Calculated properties

BaZn2O3 (Immm, #71)
functional: derived from HSE06, and from the study of self-trapping (r2SCAN, with the carrier's self-interaction removed), with any spin-orbit correction
calculated band gap, with any spin-orbit shift, less the depth of the self-trapped hole's level: 2.11 eV

CrSb3C8N8H20F24 (P1, #1)
functional: r2SCAN+rVV10
shear modulus: 9 GPa
Young's modulus: 24 GPa

Sc2FeSi2 (C2/m, #12)
functional: PBEsol
net magnetic moment: 0.00 μB/atom

eta-carbide-type Ti3Zn3O
functional: r2SCAN+rVV10
bulk modulus: 153 GPa